ScZrCuZn in No. 216 by r2SCAN -> unscreened intraband plasma energy 4.14 eV, lowest-energy plasmon 13.82 eV, localized surface plasmon resonance quality factor −ε1/ε2 at 633 nm 0.19, total solar absorptance of an opaque surface 45 %, visible light transmittance of a 10 nm film 38 %, mean imaginary part of the interband dielectric function from 800 to 2500 nm 32
SrZnAl in No. 187 by r2SCAN -> unscreened intraband plasma energy 4.75 eV, lowest of the three principal unscreened plasma energies 3.96 eV, lowest-energy plasmon 11.27 eV, localized surface plasmon resonance quality factor −ε1/ε2 at 633 nm 1.3, total solar absorptance of an opaque surface 37 %, visible light transmittance of a 10 nm film 57 %
Mg6Rh5Ir in No. 71 by r2SCAN -> unscreened intraband plasma energy 6.86 eV, lowest of the three principal unscreened plasma energies 6.73 eV, lowest-energy plasmon 15.39 eV, localized surface plasmon resonance quality factor −ε1/ε2 at 633 nm 0.68, total solar absorptance of an opaque surface 29 %, visible light transmittance of a 10 nm film 40 %
Ni2Te in No. 164 by r2SCAN+rVV10 -> unscreened intraband plasma energy 3.85 eV, lowest of the three principal unscreened plasma energies 1.45 eV, lowest-energy plasmon 16.85 eV, localized surface plasmon resonance quality factor −ε1/ε2 at 633 nm 0.03, total solar absorptance of an opaque surface 45 %, visible light transmittance of a 10 nm film 30 %
MgPd4GaAl2 in R-3m by r2SCAN -> unscreened intraband plasma energy 7.09 eV, lowest of the three principal unscreened plasma energies 6.13 eV, lowest-energy plasmon 16.31 eV, localized surface plasmon resonance quality factor −ε1/ε2 at 633 nm 3.4, total solar absorptance of an opaque surface 25 %, visible light transmittance of a 10 nm film 67 %
SrLa3Au4 in No. 123 by r2SCAN -> unscreened intraband plasma energy 4.80 eV, lowest-energy plasmon 10.72 eV, localized surface plasmon resonance quality factor −ε1/ε2 at 633 nm 0.59, total solar absorptance of an opaque surface 37 %, visible light transmittance of a 10 nm film 43 %, bandwidth of hyperbolic dispersion 0.00 eV
Pd5AlSb in No. 123 by r2SCAN -> unscreened intraband plasma energy 4.40 eV, lowest of the three principal unscreened plasma energies 4.30 eV, localized surface plasmon resonance quality factor −ε1/ε2 at 633 nm 0.48, total solar absorptance of an opaque surface 35 %, visible light transmittance of a 10 nm film 29 %, bandwidth of hyperbolic dispersion 0.00 eV
Y5RhPd2 in Pbam by r2SCAN -> unscreened intraband plasma energy 2.54 eV, lowest of the three principal unscreened plasma energies 2.06 eV, lowest-energy plasmon 11.84 eV, localized surface plasmon resonance quality factor −ε1/ε2 at 633 nm 0.37, total solar absorptance of an opaque surface 43 %, visible light transmittance of a 10 nm film 38 %
ordered MgIn0.8Ga0.2 in No. 123 by r2SCAN -> unscreened intraband plasma energy 9.10 eV, lowest of the three principal unscreened plasma energies 8.29 eV, lowest-energy plasmon 11.77 eV, localized surface plasmon resonance quality factor −ε1/ε2 at 633 nm 0.66, total solar absorptance of an opaque surface 16 %, visible light transmittance of a 10 nm film 12 %
Sc2HfZnN in No. 123 by r2SCAN -> unscreened intraband plasma energy 3.25 eV, lowest of the three principal unscreened plasma energies 2.92 eV, lowest-energy plasmon 0.80 eV, width of the transparency window above the plasmon 0.00 eV, total solar absorptance of an opaque surface 52 %, visible light transmittance of a 10 nm film 20 %
ThCoSn in No. 189 by r2SCAN -> unscreened intraband plasma energy 2.12 eV, lowest of the three principal unscreened plasma energies 1.58 eV, lowest-energy plasmon 14.99 eV, total solar absorptance of an opaque surface 44 %, visible light transmittance of a 10 nm film 17 %, bandwidth of hyperbolic dispersion 0.00 eV
MgZr2 in R-3m by r2SCAN -> unscreened intraband plasma energy 3.46 eV, lowest of the three principal unscreened plasma energies 1.63 eV, lowest-energy plasmon 15.07 eV, localized surface plasmon resonance quality factor −ε1/ε2 at 633 nm 0.19, total solar absorptance of an opaque surface 39 %, visible light transmittance of a 10 nm film 19 %
Sc2Mg8Ag in No. 123 by r2SCAN -> unscreened intraband plasma energy 4.04 eV, lowest of the three principal unscreened plasma energies 3.74 eV, lowest-energy plasmon 10.81 eV, localized surface plasmon resonance quality factor −ε1/ε2 at 633 nm 0.36, total solar absorptance of an opaque surface 35 %, visible light transmittance of a 10 nm film 25 %
CrB-type SrGe in No. 63 by r2SCAN -> unscreened intraband plasma energy 2.61 eV, lowest of the three principal unscreened plasma energies 1.52 eV, lowest-energy plasmon 12.15 eV, total solar absorptance of an opaque surface 62 %, visible light transmittance of a 10 nm film 29 %, bandwidth of hyperbolic dispersion 0.00 eV
Mg3Pd12Cu in No. 123 by r2SCAN -> unscreened intraband plasma energy 5.20 eV, lowest of the three principal unscreened plasma energies 5.02 eV, localized surface plasmon resonance quality factor −ε1/ε2 at 633 nm 0.56, total solar absorptance of an opaque surface 30 %, visible light transmittance of a 10 nm film 27 %, bandwidth of hyperbolic dispersion 0.00 eV
Sr2CaSi6 in No. 191 by r2SCAN -> unscreened intraband plasma energy 5.71 eV, lowest of the three principal unscreened plasma energies 3.30 eV, lowest-energy plasmon 2.52 eV, width of the transparency window above the plasmon 0.00 eV, localized surface plasmon resonance quality factor −ε1/ε2 at 633 nm 2.1, total solar absorptance of an opaque surface 36 %
HfTiNi2Cu2Al2 in P-4m2 by r2SCAN -> unscreened intraband plasma energy 3.50 eV, lowest of the three principal unscreened plasma energies 3.44 eV, lowest-energy plasmon 16.00 eV, total solar absorptance of an opaque surface 48 %, visible light transmittance of a 10 nm film 32 %, bandwidth of hyperbolic dispersion 0.00 eV
Sr6AgAu5 in No. 65 by r2SCAN -> unscreened intraband plasma energy 5.46 eV, lowest of the three principal unscreened plasma energies 5.39 eV, lowest-energy plasmon 9.86 eV, localized surface plasmon resonance quality factor −ε1/ε2 at 633 nm 0.46, total solar absorptance of an opaque surface 38 %, visible light transmittance of a 10 nm film 55 %
Rh2Cm2O7 in No. 227 by r2SCAN -> unscreened intraband plasma energy 1.53 eV, total solar absorptance of an opaque surface 73 %, visible light transmittance of a 10 nm film 80 %, mean imaginary part of the interband dielectric function from 800 to 2500 nm 7.7
MnAgZn6 in P4/mmm by r2SCAN -> unscreened intraband plasma energy 7.15 eV, lowest of the three principal unscreened plasma energies 6.79 eV, lowest-energy plasmon 12.74 eV, localized surface plasmon resonance quality factor −ε1/ε2 at 633 nm 0.59, total solar absorptance of an opaque surface 29 %, visible light transmittance of a 10 nm film 19 %
LaIrSi in P21/c by r2SCAN -> unscreened intraband plasma energy 2.30 eV, lowest of the three principal unscreened plasma energies 2.10 eV, lowest-energy plasmon 14.25 eV, total solar absorptance of an opaque surface 51 %, visible light transmittance of a 10 nm film 25 %, bandwidth of hyperbolic dispersion 0.00 eV
LaRuGeN in P4/nmm by r2SCAN -> unscreened intraband plasma energy 2.70 eV, lowest of the three principal unscreened plasma energies 1.82 eV, lowest-energy plasmon 1.49 eV, width of the transparency window above the plasmon 0.00 eV, total solar absorptance of an opaque surface 58 %, visible light transmittance of a 10 nm film 36 %
Zr2RuAu in No. 123 by r2SCAN -> unscreened intraband plasma energy 4.98 eV, lowest of the three principal unscreened plasma energies 4.42 eV, lowest-energy plasmon 11.82 eV, localized surface plasmon resonance quality factor −ε1/ε2 at 633 nm 0.15, total solar absorptance of an opaque surface 41 %, visible light transmittance of a 10 nm film 30 %
Ca3Mg3InGa2 in No. 189 by r2SCAN -> unscreened intraband plasma energy 3.97 eV, lowest of the three principal unscreened plasma energies 2.83 eV, lowest-energy plasmon 11.61 eV, localized surface plasmon resonance quality factor −ε1/ε2 at 633 nm 0.50, total solar absorptance of an opaque surface 36 %, visible light transmittance of a 10 nm film 24 %